First-principles data

HSE06 predicts that the Zn2TeSe (30-1) surface in #8 (terminated by Zn2TeSe (out of Zn3Te2Se2), with Zn beneath, from the bulk band edges) has an IP of 5.85 eV.
r2SCAN gives the SrSmCuS3 (101) surface in #62 (Cu-terminated, with half a layer of S and S beneath) a surface energy per unit area of 0.62 J/m^2.